Calculated properties

Calculations on Bi2O2S (I4/mmm) with r²SCAN yield a net magnetic moment μ of 0.00 μB per atom.
Calculations on cubic intermetallic Nb3Co (Pm-3n) with r²SCAN (remark: the magnetic order is undecided) yield a net magnetic moment μ of 0.00 μB per atom.
With rev-vdW-DF2, we obtain for tetragonal lanthanum indium oxide LaInO (P4/nmm) a net magnetic moment μ of 0.00 μB per atom.
With r²SCAN, we obtain for orthorhombic NbCu3Te2Se2 (Cmm2) a net magnetic moment μ of 0.00 μB per atom.
Calculations on orthorhombic sodium silver antimonide Na2AgSb (Cmcm) with r²SCAN yield a net magnetic moment μ of 0.00 μB per atom.
With r²SCAN, we obtain for trigonal NiAs2O6 (P-31m) a net magnetic moment μ of 0.00 μB per atom.
Calculations on cubic perovskite PaKO3 with r²SCAN yield a net magnetic moment μ of 0.00 μB per atom.
Calculations on tetragonal intermetallic ScRuZn2 (I4/mmm) with r²SCAN yield a net magnetic moment μ of 0.00 μB per atom.
Calculations on ReAlSi (I4mm) with r²SCAN yield a net magnetic moment μ of 0.00 μB per atom.
With r2SCAN+rVV10, we obtain for rhombohedral BSe (R-3m) a net magnetic moment μ of 0.00 μB per atom.
With r²SCAN, we obtain for triclinic calcium aluminum oxide Ca3Al2O6 (P1) a net magnetic moment μ of 0.00 μB per atom.
Calculations on monoclinic praseodymium tantalum oxide PrTa3O9 (P21/m) with r²SCAN (remark: 4f moments left out) yield a net magnetic moment μ of 0.00 μB per atom.
Calculations on V3W3Si2 (R32) with r²SCAN yield a net magnetic moment μ of 0.00 μB per atom.
Calculations on wurtzite LaN with r2SCAN+rVV10 yield a net magnetic moment μ of 0.00 μB per atom.
With r²SCAN, we obtain for Ho2Pt8B (Pm) (remark: 4f moments left out) a net magnetic moment μ of 0.00 μB per atom.
Calculations on cubic titanium indium nitride Ti3In2N (P4132) with r²SCAN yield a net magnetic moment μ of 0.00 μB per atom.
Calculations on La3SnO (Pm-3m) with r²SCAN yield a net magnetic moment μ of 0.00 μB per atom.
With r²SCAN, we obtain for orthorhombic Nb2BaO6 (C2221) a net magnetic moment μ of 0.00 μB per atom.
With r²SCAN, we obtain for orthorhombic intermetallic Ti3Zn2Ga (Cmmm) a net magnetic moment μ of 0.00 μB per atom.
Calculations on CeMg(PO4)2 (I-4m2) with r2SCAN+rVV10 yield a net magnetic moment μ of 0.00 μB per atom.
With r2SCAN+rVV10, we obtain for C36 Laves phase Ni2Mg (remark: the magnetic order is undecided) a net magnetic moment μ of 0.18 μB per atom.
Calculations on cubic intermetallic Cu23Sn6 (Fm-3m) with r²SCAN yield a net magnetic moment μ of 0.00 μB per atom.
Calculations on rhombohedral calcium molybdenum fluoride CaMoF6 (R-3) with r2SCAN+U (remark: the magnetic order is undecided) yield a net magnetic moment μ of 0.25 μB per atom.
With r2SCAN+rVV10, we obtain for monoclinic ZnCu2GeTe3S (Cm) a net magnetic moment μ of 0.00 μB per atom.
Calculations on tetragonal intermetallic NiRhSn4 (P4/mmm) with r²SCAN yield a net magnetic moment μ of 0.00 μB per atom.
With r²SCAN, we obtain for L21 InPd2Sc a net magnetic moment μ of 0.00 μB per atom.
With GGA-PBEsol, we obtain for trigonal intermetallic Fe2Co3Ga (P-3m1) a net magnetic moment μ of 1.60 μB per atom.
Calculations on tetragonal lanthanum telluride La2Te (I4/mmm) with r²SCAN yield a net magnetic moment μ of 0.00 μB per atom.
With r²SCAN, we obtain for orthorhombic intermetallic SrRh2Ga2 (Fddd) a net magnetic moment μ of 0.00 μB per atom.
Calculations on zinc-blende GaP (F-43m) with HSE yield a net magnetic moment μ of 0.00 μB per atom.
Calculations on Y4O4S3 (Amm2) with r²SCAN yield a net magnetic moment μ of 0.00 μB per atom.
Calculations on trigonal HgPt2Po3 (P-3m1) with vdW-DF3-opt2 yield a net magnetic moment μ of 0.00 μB per atom.